Task: estimate the DFT (LDA) result for a 2D slab of ordered Sn0.5Ge0.5Se2 (P2/m, no. 10) (2-layer stack) (remark: doubtful).
Answer: density of states within about 0.2 eV of the Fermi energy 0.129 states/eV per atom